Simulation summary

hexagonal intermetallic Mg₆NiGa₂ (P-62m) by HSE06 (remark: without LO-TO splitting) -> highest zone-center phonon frequency 262 cm-1
tetragonal intermetallic Fe₃Ir (P4/mmm), +1.2% biaxial strain parallel to (001) by PET-OMat-S (machine-learned potential) -> energy relative to the unstrained cell 2.692 meV/atom, mean in-plane stress, positive in tension 2.800 GPa
trigonal intermetallic Fe₃Co₂ (P-3m1), -4.5% biaxial strain parallel to (0001) by PBEsol -> net magnetic moment 2.24 μB/atom
tetragonal InGaSb₂ (indium gallium antimonide) (P4/mmm), +3% axial strain in the [110] direction by LDA -> theoretical band gap 0.00 eV; vs lab value: unstrained Ga0.5In0.5Sb (alloy, F-43m): band gap 0.34 eV
monoclinic intermetallic Ni₂AgCu₅ (C2/m), +3% axial strain in the [001] direction by PET-OMat-S (machine-learned potential) -> energy relative to the unstrained cell 4.813 meV/atom, uniaxial stress, positive in tension 4.204 GPa
MnP-type nickel germanide, +2% biaxial strain parallel to (001) by WC -> density of states within about 0.2 eV of the Fermi level 0.284 states/eV per atom
C20H16Br2 (P-1), +0.75% biaxial strain in the (001) plane by HISS (remark: doubtful) -> hole mass (harmonic mean over directions) 5.553 m_e
cubic intermetallic HfPt₂Al (Fm-3m) by BEEF-vdW -> density of states within about 0.2 eV of the Fermi level 0.538 states/eV per atom, mean Fermi velocity 6.318 10⁵ m/s
LaAu4Zn3 (P4/mmm) by r2SCAN -> volume 19.9 Å³/atom
HfTa2VO8 (C222), at 12 GPa by PBEsol -> net magnetic moment 0.21 μB/atom
Gd3Pt2AuIn3 (P-62m) by SevenNet-l3i5 (machine-learned potential) (remark: without LO-TO splitting) -> highest zone-center phonon frequency 147 cm-1
trigonal Ba₃SrZn₃H₁₄ (barium strontium zinc hydride) (P31m) by HSE06 -> theoretical smallest direct gap 2.808 eV
monoclinic SrLaO₄ (strontium lanthanum oxide) (C2/m), C2/m configuration, 54% heteroatomic pairs by HSE06 -> density of states within about 0.4 eV of the Fermi level 0.636 states/eV per atom
HfZrTiSiSe8 (I-4) by r2SCAN -> theoretical smallest direct gap 0.494 eV
tetragonal tungsten carbide (P4/nmm), (100) biaxial strain, ε∥ = +2.25%, ε⊥ = 0 by r2SCAN -> density of states within about 0.2 eV of the Fermi level 0.478 states/eV per atom, mean Fermi velocity 7.285 10⁵ m/s, energy relative to the unstrained cell 24.67 meV/atom, mean in-plane stress, positive in tension 16.14 GPa
trigonal Sn₆Ge₅Si (P3m1) by GFN1-xTB (tight binding) -> volume 28.4 Å³/atom
monoclinic Pt₃TeSe₃S₂ (Cm), (010) biaxial strain, ε∥ = -4.5%, ε⊥ = 0 by HSE06 -> theoretical band gap 0.00 eV
trigonal BTe (P-3m1), keeping the BSe lattice by LDA -> theoretical band gap 0.00 eV
cubic intermetallic TiNbCo₄ (F-43m) by MACE-MPA-0 (machine-learned potential) -> longitudinal speed of sound in a polycrystal 5.960 km/s, transverse speed of sound in a polycrystal 2.854 km/s, elastic Debye temperature 409.9 K
orthorhombic intermetallic W₂Pd₃Pt₃ (C222) by r2SCAN -> density 17.57 g/cm³, mean distance to the nearest neighbour 2.736 Å, lattice constant a 5.481 Å, lattice constant b 7.995 Å, lattice constant c 5.488 Å, mean distance from the W site to its 12 nearest neighbours 2.771 Å
tetragonal Sr₄PBiS (I4mm), at 3 gigapascals by v2-sregTM -> mean electron effective mass 0.31 m_e
monoclinic MgHg₂S₃ (magnesium mercury sulfide) (Cc) by WC (remark: doubtful: it includes the strain energy of another functional's geometry) -> formation energy -0.58 eV/atom
Ta3WB4 (P-1) by MACE-MPA-0 (machine-learned potential) -> volume 11.1 Å³/atom
orthorhombic Cd₂Hg₂SeTe₃ (Amm2) by MACE-MPA-0 (machine-learned potential) (remark: without LO-TO splitting) -> highest zone-center phonon frequency 152 cm-1